We ran r2SCAN meta-GGA on Ba2YAs3 (C2/m) and found that its bulk modulus K is 44 GPa.
We ran r2SCAN+rVV10 on triclinic Bi4Hg3Sb2 (P-1) and found that its bulk modulus K is 26 GPa.
We ran r2SCAN meta-GGA on Heusler GaRu2V and found that its bulk modulus K is 261 GPa.
We ran r2SCAN meta-GGA on CdGeN2 (Pna21) and found that its bulk modulus K is 163 GPa.
We ran r2SCAN+U on orthorhombic CrO7SbY2 (Imma) and found that its bulk modulus K is 193 GPa.
We ran r2SCAN meta-GGA on monoclinic O8V2W (Cm) and found that its bulk modulus K is 95 GPa.
When monoclinic B4Co3Fe (Pm) is calculated with r2SCAN meta-GGA, the bulk modulus K is 294 GPa.
We ran r2SCAN meta-GGA on HfZrN2 (P4/mmm) and found that its bulk modulus K is 273 GPa.
We ran r2SCAN+rVV10 on Er3GaS6 (Cmc21) and found that its bulk modulus K is 76 GPa.
When tetragonal Mg2Pd3Sc3 (P4/mmm) is calculated with r2SCAN meta-GGA, the bulk modulus K is 80 GPa.
When monoclinic SbScSe3 (P2_1/m) is calculated with r2SCAN+D4, the bulk modulus K is 31 GPa.
We ran r2SCAN meta-GGA on tetragonal CFe8 (I4/mmm) and found that its bulk modulus K is 185 GPa.
When MgBe2As2 (P-3m1) is calculated with r2SCAN+rVV10, the bulk modulus K is 83 GPa.
When rhombohedral CuNi2Si4 (R-3m) is calculated with r2SCAN meta-GGA, the bulk modulus K is 152 GPa.
When monoclinic Ba2O11PrV3 (P2_1/c) is calculated with r2SCAN+U, the bulk modulus K is 70 GPa.
When pyrophyllite dehydroxylate (Al2O11Si4) is calculated with r2SCAN+rVV10, the bulk modulus K is 57 GPa.
When tetragonal In4Pd2Y (P4/mmm) is calculated with r2SCAN meta-GGA, the bulk modulus K is 86 GPa.
When triclinic N2OTi2 (P1) is calculated with r2SCAN meta-GGA, the bulk modulus K is 231 GPa.
We ran r2SCAN+U on Cu3TiO4 (P2/m) and found that its bulk modulus K is 145 GPa.
When orthorhombic NTi3Zr (Cmcm) is calculated with r2SCAN meta-GGA, the bulk modulus K is 118 GPa.
When cubic Cr2MnS2Se2 (F-43m) is calculated with r2SCAN meta-GGA, the bulk modulus K is 79 GPa.
We ran r2SCAN meta-GGA on D019 InNi3 and found that its bulk modulus K is 167 GPa.
When hexagonal CaCuGe (P-6m2) is calculated with r2SCAN meta-GGA, the bulk modulus K is 56 GPa.
When monoclinic Cu3Si2Sr (C2/m) is calculated with r2SCAN meta-GGA, the bulk modulus K is 90 GPa.